DFT results

HSE06 gives C on O's site in AgSnO(PO4) (space group C2/c) (site 8f at 0.18 0.42 0.9) a transition level ε(-/2-) measured from the VBM of 2.84 eV and a transition level ε(-/2-) measured down from the CBM of 0.35 eV. r²SCAN with HSE06 band edges predicts that an antimony-on-copper antisite in Cu₃SbSe₃ (space group No. 62) (crystallographic site 4c, frac. coords. [0.21, 0.25, 0.05]) (remark: further charges may be stable) has a transition level ε(2+/0) measured from the VBM of 0.55 eV, a transition level ε(2+/0) measured down from the CBM of 0.77 eV, a transition level ε(0/-) measured from the VBM of 0.99 eV, a transition level ε(0/-) measured down from the CBM of 0.33 eV, a transition level ε(-/2-) measured from the VBM of 1.29 eV and a transition level ε(-/2-) measured down from the CBM of 0.03 eV. PBE0 gives substitutional lanthanum on the zirconium site in zircon-type ZrSiO₄ a transition level ε(+/0) measured from the VBM of 0.52 eV and a transition level ε(0/-) measured from the VBM of 0.86 eV. r²SCAN+rVV10 with HSE06 band edges predicts that substitutional tin on the bismuth site in BiI₃ (space group No. 162) has a transition level ε(0/-) measured from the VBM of 1.38 eV and a transition level ε(0/-) measured down from the CBM of 1.50 eV. HSE06 gives a vacancy on the strontium sublattice in SrCF (space group No. 12) (remark: further charges may be stable) a transition level ε(2+/0) measured from the VBM of 2.77 eV, a transition level ε(2+/0) measured down from the CBM of 2.25 eV, a transition level ε(0/2-) measured from the VBM of 3.90 eV and a transition level ε(0/2-) measured down from the CBM of 1.12 eV. r²SCAN with HSE06 band edges predicts that substitutional sulfur on the oxygen site in In₃PO₄ (space group No. 173) (Wyckoff position 2b at (1/3, 2/3, 0.19)) (remark: further charges may be stable) has a transition level ε(0/2-) measured from the VBM of 1.08 eV and a transition level ε(0/2-) measured down from the CBM of 0.10 eV. HSE06 predicts that substitutional chlorine on the sulfur site in YPS₄ (space group No. 142) (on the 32g position, fractional coordinates 0.09, 0.11, 0.0) (remark: further charges may be stable) has a transition level ε(+/-) measured from the VBM of 1.85 eV and a transition level ε(+/-) measured down from the CBM of 1.36 eV. r²SCAN with HSE06 band edges gives a sulfur-on-phosphorus antisite in CuIn₂PS₂ (space group No. 119) a transition level ε(+/0) measured from the VBM of 0.97 eV and a transition level ε(+/0) measured down from the CBM of 0.01 eV. r²SCAN with HSE06 band edges predicts that S on O's site in Li2O2 (space group C2/m) (remark: further charges may be stable) has a transition level ε(+/0) measured from the VBM of 1.88 eV and a transition level ε(+/0) measured down from the CBM of 3.02 eV. HSE06 predicts that interstitial O in Cd2(SO4)(OH)2 (space group C2/c) has a transition level ε(+/0) measured from the VBM of 1.24 eV, a transition level ε(+/0) measured down from the CBM of 3.34 eV, a transition level ε(0/2-) measured from the VBM of 3.38 eV and a transition level ε(0/2-) measured down from the CBM of 1.20 eV. HSE06 gives a lithium interstitial defect in orthorhombic Sr₂Si a transition level ε(+/0) measured from the VBM of 0.82 eV and a transition level ε(+/0) measured down from the CBM of 0.00 eV. r²SCAN with HSE06 band edges gives Ho on Ag's site in BaAg2MgV2O8 (space group P-3) (remark: further charges may be stable; 4f levels left out) a transition level ε(2+/+) measured from the VBM of 3.21 eV, a transition level ε(2+/+) measured down from the CBM of 1.21 eV, a transition level ε(+/0) measured from the VBM of 3.61 eV and a transition level ε(+/0) measured down from the CBM of 0.82 eV. HSE06 gives substitutional fluorine on the oxygen site in Ca₂ZrTiSi₂O₁₀ (space group No. 2) (Wyckoff 2i, at 0.39 0.24 0.57 in direct coordinates) (remark: further charges may be stable) a transition level ε(+/0) measured from the VBM of 4.00 eV and a transition level ε(+/0) measured down from the CBM of 1.02 eV. r²SCAN+rVV10 with HSE06 band edges gives Ni on Al's site in Al2SbAs (space group I-42d) a transition level ε(+/0) measured from the VBM of 0.05 eV, a transition level ε(+/0) measured down from the CBM of 1.78 eV, a transition level ε(0/-) measured from the VBM of 0.64 eV, a transition level ε(0/-) measured down from the CBM of 1.19 eV, a transition level ε(-/2-) measured from the VBM of 1.67 eV and a transition level ε(-/2-) measured down from the CBM of 0.16 eV. r²SCAN with HSE06 band edges predicts that a native oxygen interstitial in Sr₃MgPtO₆ (space group No. 167) (remark: further charges may be stable) has a transition level ε(0/-) measured from the VBM of 2.15 eV, a transition level ε(0/-) measured down from the CBM of 2.34 eV, a transition level ε(-/2-) measured from the VBM of 2.54 eV and a transition level ε(-/2-) measured down from the CBM of 1.96 eV. DD-RSH-CAM predicts that substitutional magnesium on the yttrium site in YPSe₃S (space group No. 2) has a transition level ε(0/-) measured from the VBM of 0.92 eV and a transition level ε(0/-) measured down from the CBM of 1.68 eV. HSE06 gives substitutional tungsten on the hafnium site in ferroelectric orthorhombic HfO₂ a transition level ε(2+/+) measured from the VBM of 3.00 eV, a transition level ε(2+/+) measured down from the CBM of 3.09 eV, a transition level ε(+/0) measured from the VBM of 3.43 eV, a transition level ε(+/0) measured down from the CBM of 2.65 eV, a transition level ε(0/-) measured from the VBM of 4.84 eV and a transition level ε(0/-) measured down from the CBM of 1.24 eV. HSE06 predicts that interstitial H in HfS2 (space group R-3m) has a transition level ε(+/0) measured from the VBM of 1.76 eV, a transition level ε(+/0) measured down from the CBM of 0.02 eV, a transition level ε(0/-) measured from the VBM of 1.76 eV and a transition level ε(0/-) measured down from the CBM of 0.02 eV. HSE06 predicts that substitutional sulfur on the chlorine site in Ca(OH)Cl (space group No. 186) (remark: further charges may be stable) has a transition level ε(3+/+) measured from the VBM of 1.51 eV, a transition level ε(3+/+) measured down from the CBM of 5.39 eV, a transition level ε(+/0) measured from the VBM of 2.27 eV, a transition level ε(+/0) measured down from the CBM of 4.62 eV, a transition level ε(0/-) measured from the VBM of 2.66 eV and a transition level ε(0/-) measured down from the CBM of 4.23 eV. HSE06 predicts that a pair made of substitutional nitrogen on the oxygen site and a vacancy on the zinc sublattice in InGaZnO₄ (space group No. 10) (ordered alloy) (remark: N_O–v_Zn(-3) can rearrange into a lower defect; N_O–v_Zn can rearrange into a lower defect; at or just beyond a band edge in HSE06) has a transition level ε(2-/3-) measured from the VBM of 3.24 eV and a transition level ε(2-/3-) measured down from the CBM of -0.26 eV. HSE06 predicts that a vacancy on the barium sublattice in Ba₂SrUO₆ (space group No. 148) (remark: The perfect crystal gains by a distortion that a defect or a carrier set off in another calculation, so it is probably unstable at 0 K, and these numbers are for the undistorted form) has a transition level ε(0/2-) measured from the VBM of 0.91 eV and a transition level ε(0/2-) measured down from the CBM of 3.31 eV. DD-RSH-CAM predicts that Sn on In's site in Ag2InAlTe4 (space group I-4) has a transition level ε(+/0) measured from the VBM of 1.13 eV, a transition level ε(+/0) measured down from the CBM of 0.71 eV, a transition level ε(0/-) measured from the VBM of 1.47 eV and a transition level ε(0/-) measured down from the CBM of 0.37 eV. HSE06 gives a sulfur-on-zinc antisite in Dy₂ZnS₄ (space group No. 62) (remark: 4f levels left out) a transition level ε(2+/+) measured from the VBM of 0.83 eV, a transition level ε(2+/+) measured down from the CBM of 2.49 eV, a transition level ε(+/0) measured from the VBM of 0.89 eV, a transition level ε(+/0) measured down from the CBM of 2.43 eV, a transition level ε(0/2-) measured from the VBM of 1.38 eV and a transition level ε(0/2-) measured down from the CBM of 1.94 eV. HSE06 predicts that S on P's site next to S on P's site in zinc-blende GaP (space group F-43m) (remark: the host may rearrange around S_P–S_P(0)) has a transition level ε(2+/0) measured from the VBM of 1.64 eV and a transition level ε(2+/0) measured down from the CBM of 0.60 eV.